First-principles data

thallium(I) selenide (Tl2Se) (P-3m1), on the lattice of In2Se | PBEsol | frequency of the lowest Γ-point optical mode (negative values denote imaginary frequencies) 70.92 cm^-1
WMo2Cr (F-43m) | BEEF-vdW | frequency of the lowest Γ-point optical mode (negative values denote imaginary frequencies) 181.6 cm^-1
Ni3Zn (Pm-3m), on the lattice of Ni3Al | HSE06 | frequency of the lowest Γ-point optical mode (negative values denote imaginary frequencies) 188.4 cm^-1
titanium arsenide (TiAs) (P-6m2) | LDA | frequency of the lowest Γ-point optical mode (negative values denote imaginary frequencies) 266.7 cm^-1
Cu2HgTiSe2Te2 (Fmm2) | r2SCAN | frequency of the lowest Γ-point optical mode (negative values denote imaginary frequencies) 26.49 cm^-1
MoSiGe (P3_212), +1.5% biaxial strain in the (0001) plane, other dimensions held | HSE06 | frequency of the lowest Γ-point optical mode (negative values denote imaginary frequencies) 152.6 cm^-1
strontium orthoplumbate (Sr2PbO4) (P2_1/m), at 4 GPa | r2SCAN | frequency of the lowest Γ-point optical mode (negative values denote imaginary frequencies) -139.6 cm^-1 | average high-frequency dielectric constant 3.699 | direction-averaged n(0) 1.923
ZnCd2Se3 (P3m1), -3% uniaxial strain along [0001] | PET-OMAD-S (machine-learned potential) | frequency of the lowest Γ-point optical mode (negative values denote imaginary frequencies) 21.50 cm^-1